DFT results

Calculations on Ba2AuIn3Al4 (P-4m2) with r²SCAN yield an In 5p orbital occupancy per atom of 2.5, an occupied In 5p band centre relative to E_F of -2.79 eV, an Al 3p orbital occupancy per atom of 2.3 and an occupied Al 3p band centre relative to E_F of -2.89 eV.
With HSE, we obtain for FrCr(SeO4)2 (R-3) a calculated energy gap of 4.79 eV.
With r²SCAN, we obtain for Gd3Lu13O24 (C2) a conduction-band effective mass of 0.51 m_0.
Calculations on skutterudite Rh2Ge3S3 with r²SCAN shifted to the HSE06 gap yield a calculated E_onset − E_g of 0.29 eV, a photon energy at which the direct absorption coefficient reaches 10 μm⁻¹ of 2.38 eV, a coefficient of direct absorption for 589 nm light of 6.3 per μm and an ideal solar cell efficiency for a 0.5 μm thick absorber with direct absorption only of 24.3 %.
With r²SCAN+rVV10, we obtain for Tl2AuAsSe4 (No. 5) a V/N of 28.5 Å^3/atom.
Calculations on Cu9In11Se20 (No. 82) with r²SCAN+rVV10 yield a barycentre of the filled part of the Se 4p band referenced to the valence band edge E_v of -4.42 eV.
Calculations on K3NaCr2Cl9 (P-3m1) with r²SCAN+U+rVV10 yield a mean combined spin moment of each Cr atom and the polarization it induces of 3.5 μ_B.
With r²SCAN, we obtain for Zr2Ir6B (Fm-3m) an elastic stiffness C11 of 484 GPa, an elastic stiffness C12 of 196 GPa and an elastic stiffness C44 of 161 GPa.